compound & case & theory & remark & result \\
\hline
bare TiN(100) slab & reaction SiMe2(C2H4CF3)(NMe2) → C7H15F3NSi* + H* (by C-H scission, on the surface's metal atoms; SiMe2(C2H4CF3)(NMe2) = (dimethylamino)dimethyl(3,3,3-trifluoropropyl)silane), 1.16 nm² slab cell, gas phase at 10 Pa & transition-state theory on rev-vdW-DF2//r²SCAN+rVV10 & this method missed its lab check on sticking probabilities & k_B T² d ln k/dT for the reaction from the adsorbed state at 250 °C 1.37 eV; log10 of the forward rate constant from the adsorbed state (s⁻¹) at 250 °C -1.0; common logarithm of the rate coefficient for the reverse process (per second) at 250 °C 2.6; log10 of the reaction probability at 250 °C -11.5 \\
α-cristobalite SiO2(101) with 4.9 Q³ silanols per nm² & reaction Ru(PhEt)(Et-chd) → Ru(PhEt)* + Et-chd (with further changes of bonds; Ru(PhEt)(Et-chd) = (1-ethyl-1,4-cyclohexadiene)(ethylbenzene)ruthenium), 1.63 nm² slab cell, gas phase at 10 Pa & transition-state theory on HSE06-D3(BJ)//r²SCAN+rVV10 & r2SCAN+rVV10 missed its lab check on sticking probabilities; a lower path may exist; other bonds change too; the saddle covers only part of the step; the saddle may be that of another motion; with estimated vibrations & k_B T² d ln k/dT for the reaction from the adsorbed state at 250 °C 2.00 eV; log10 of the forward rate constant from the adsorbed state (s⁻¹) at 250 °C -6.6; common logarithm of the rate coefficient for the reverse process (per second) at 250 °C 6.5; log10 of the reaction probability at 250 °C -16.2 \\
amorphous HfO2 with 6.7×10¹⁴ OH/cm² & reaction O-H* + HfCpCl3 → O-HfCl3* + CpH (HfCpCl3 = trichloro(cyclopentadienyl)hafnium) at a full inhibitor layer of acetic acid (bound by AcOH + OH* → C2H3O2* + H2O; 6.7 per nm²), less one molecule per cell,, 1.19 nm² slab cell, gas phase at 10 Pa & transition-state theory on HSE06-D3(BJ)//r²SCAN+rVV10 & not checked against measurements; a lower path may exist; a surface atom is drawn up, over an unknown barrier; an unconfirmed saddle; one patch of a glass that a learned potential made; the top may be a constrained point on the way into the layer; with estimated vibrations & k_B T² d ln k/dT for the reaction from the adsorbed state at 250 °C 1.97 eV; log10 of the forward rate constant from the adsorbed state (s⁻¹) at 250 °C -5.9; common logarithm of the rate coefficient for the reverse process (per second) at 250 °C 1.2; log10 of the reaction probability at 250 °C -12.0 \\
bare Cu(111) slab & reaction Si(OH)(OtBu)3 → C12H27O4Si* + H* (by O-H scission; Si(OH)(OtBu)3 = tris(tert-butoxy)(hydroxy)silane) at a full inhibitor layer of butanethiol (bound by BuSH → C4H9S* + ½ H2; 6.1 per nm²), less one molecule per cell,, 1.48 nm² slab cell, gas phase at 10 Pa & transition-state theory on optB88-vdW//r²SCAN+rVV10 & not checked against measurements; a surface atom is drawn up, over an unknown barrier; from a constrained structure, not a true saddle; the inhibitors move aside, over an unknown barrier; with estimated vibrations & k_B T² d ln k/dT for the reaction from the adsorbed state at 250 °C 2.66 eV; log10 of the forward rate constant from the adsorbed state (s⁻¹) at 250 °C -11.6; log10 of the reaction probability at 250 °C -23.7 \\